Compound; Space group; System; Theory; Remark; Isotropic ¹³C hyperfine coupling a [MHz]; Axial ¹³C hyperfine coupling b (A∥ = a + 2b) [MHz]
4H-SiC; -; Cl_C-Va_Si complex, 4H polytype, charge 0, spin 1/2, on the hexagonal site of C and the quasi-cubic site of Si, about C1 symmetry, nucleus: C with 3 Si at 1.79 to 1.80 Å, 3.37 Å from the atom with the most spin; r2SCAN on HSE06 geometries; in a test radical the isotropic part was over 25% off the all-electron value; 36.0; 14.4
C; Fd-3m; O on C's site next to a vacancy of C, charge -1, spin 3/2, about Cs symmetry, nucleus: C with 4 C at 1.54 to 1.56 Å, 4.71 Å from the atom with the most spin, mean of 2 alike; r2SCAN on HSE06 geometries; "the ground state is unsure; in a test radical the isotropic part was over 25% off the all-electron value"; 10.6; 1.33